Ba3In2As2P2 (Cm), -0.75% biaxial strain in the (001) plane by hybrid DFT (HSE06) -> calculated direct gap Eg,dir 1.036 eV, strain energy per atom 1.054 meV/atom, average in-plane stress (tensile positive) -0.620 GPa